{"formula": "Co2Fe", "sg": "C2/m, No. 12", "xc": "DFT-PBEsol", "N(E) within ~0.2 eV of E_F [states/eV per atom]": 0.930, "degree of spin polarisation around E_F [%]": -50.02, "maximum spin magnetic moment on a single atom [μB]": 2.454}
{"formula": "Ir3V", "sg": "I4/mmm, No. 139", "xc": "DFT (LDA)", "N(E) within ~0.2 eV of E_F [states/eV per atom]": 0.751, "Fermi-surface average of v_F [10⁵ m/s]": 4.181}
{"formula": "NaRu3Si2", "sg": "P6/mmm, No. 191", "xc": "DFT-PBEsol", "N(E) within ~0.2 eV of E_F [states/eV per atom]": 1.008, "degree of spin polarisation around E_F [%]": -2.54, "maximum spin magnetic moment on a single atom [μB]": 0.456}
{"formula": "AuMn3Zn2", "sg": "Cmmm, No. 65", "xc": "DFT-PBE", "N(E) within ~0.2 eV of E_F [states/eV per atom]": 0.827, "degree of spin polarisation around E_F [%]": -61.66, "maximum spin magnetic moment on a single atom [μB]": 3.305}
{"formula": "alpha′-CoFe", "xc": "DFT-PBE", "N(E) within ~0.2 eV of E_F [states/eV per atom]": 0.680, "Fermi-surface average of v_F [10⁵ m/s]": 4.016, "degree of spin polarisation around E_F [%]": -55.79, "maximum spin magnetic moment on a single atom [μB]": 2.770, "observed": "ordered moment = 2.9 μB (for Fe)"}
{"formula": "Ru3Co2Ga5", "sg": "R-3m", "xc": "DFT-r2SCAN", "remark": "doubtful", "N(E) within ~0.2 eV of E_F [states/eV per atom]": 0.499}
{"formula": "GdGa3B3", "sg": "R3m", "xc": "PW91", "remark": "doubtful", "N(E) within ~0.2 eV of E_F [states/eV per atom]": 0.286, "degree of spin polarisation around E_F [%]": 46.06}
{"formula": "Ru2TaTi", "sg": "P4/mmm, No. 123", "case": "fixed TiWRu2 cell", "xc": "AM05", "N(E) within ~0.2 eV of E_F [states/eV per atom]": 0.766, "Fermi-surface average of v_F [10⁵ m/s]": 4.200}
{"formula": "GaLi3", "sg": "Fm-3m, No. 225", "xc": "DFT (LDA)", "N(E) within ~0.2 eV of E_F [states/eV per atom]": 0.408, "Fermi-surface average of v_F [10⁵ m/s]": 7.915}
{"formula": "carborundum", "sg": "P3m1, No. 156", "xc": "DFT (LDA)", "N(E) within ~0.2 eV of E_F [states/eV per atom]": 0.195}
{"formula": "cubic Laves phase erbium dialuminide", "xc": "DFT-PBE", "remark": "doubtful", "N(E) within ~0.2 eV of E_F [states/eV per atom]": 1.943, "degree of spin polarisation around E_F [%]": -70.68}
{"formula": "CNNbTi", "sg": "R3m, No. 160", "case": "[1-100]–[0001] shear strain: +2.25%", "xc": "DFT-PBE", "N(E) within ~0.2 eV of E_F [states/eV per atom]": 0.355, "E(ε) − E(0) [meV atom⁻¹]": 3.232, "shearing stress (τ) [GPa]": 4.362}
{"formula": "Au3IrPd2", "sg": "C2/m, No. 12", "case": "-2.4% biaxial strain parallel to (100)", "xc": "DFT-PBE", "N(E) within ~0.2 eV of E_F [states/eV per atom]": 0.840}
{"formula": "Nb2Ru3Ag", "sg": "R-3m", "case": "on the lattice of Nb2Co3Ag", "xc": "DFT (LDA)", "N(E) within ~0.2 eV of E_F [states/eV per atom]": 1.534}
{"formula": "Ni3Ag3Bi2", "sg": "Pm", "case": "on the lattice of Ni3Ag3Sn2", "xc": "DFT-PBEsol", "N(E) within ~0.2 eV of E_F [states/eV per atom]": 0.465}
{"formula": "C3Ge2PbSi4", "sg": "I-4m2, No. 119", "case": "fixed SnSi4C3Ge2 cell", "xc": "DFT-PBEsol", "N(E) within ~0.2 eV of E_F [states/eV per atom]": 0.118}